compound & symmetry & system & method & remark & result & measured \\
\hline
Al13 Ga8 Li8 Mg2 N31 Si1 Sr8 & No. 1 & - & HSE06 & - & calculated direct band gap 3.30 eV; calculated fundamental gap including spin–orbit effects 3.28 eV & - \\
Ca1 Ga2 Li2 Rh2 & No. 166 & - & r2SCAN+rVV10 & - & D_calc 5.54 g cm⁻³; decomposition energy (negative if stable) 114 meV atom⁻¹; crystal binding energy relative to isolated atoms 3.78 eV per atom; electronic DOS g(E_F) 0.39 per eV per atom & - \\
LaPaO4 & I41/amd & - & HSE06 & - & calculated band gap 4.60 eV & - \\
Dy1 Na2 O6 Tc1 & No. 14 & - & HSE06 & 4f levels left out & calculated direct band gap 2.27 eV & - \\
Ir12 K5 Si12 Th4 & No. 65 & - & r2SCAN+rVV10 & - & modulus of rigidity 19 GPa; tensile modulus 46 GPa & - \\
Be1 S1 & No. 9 & - & r2SCAN & - & incompressibility 83 GPa & Be1 S1 (F-43m): bulk modulus 105 GPa \\
Ba12 O20 Sr1 & No. 148 & - & HSE06 & - & calculated direct band gap 5.03 eV; calculated fundamental gap including spin–orbit effects 5.03 eV & - \\
Na₁₆Li₄H₂(CH₃)(CN₂)₈(NH₂) & No. 1 & - & r2SCAN+rVV10 & - & total magnetic moment per atom 0.00 μB per atom & - \\
Fe6Co4AuGa & P4/mmm & - & r2SCAN & - & total magnetic moment per atom 0.00 μB per atom & - \\
ordered Cd₀.₆Zn₀.₄Te₀.₂Se₀.₈ & No. 44 & Na incorporated on the Cd sublattice & the study of a defect (r2SCAN+rVV10, against HSE06's band edges, with one trapped carrier's self-interaction removed) & - & ΔE_f of the defect at midgap under optimal growth conditions for its formation 0.47 eV & - \\
Ge2 O6 Zr1 & No. 162 & - & r2SCAN & - & D_calc 5.87 g cm⁻³; decomposition energy (negative if stable) 35 meV atom⁻¹; crystal binding energy relative to isolated atoms 5.83 eV per atom & - \\
orthorhombic BaZn₂As₂ & - & - & r2SCAN+rVV10 & - & total magnetic moment per atom 0.00 μB per atom & - \\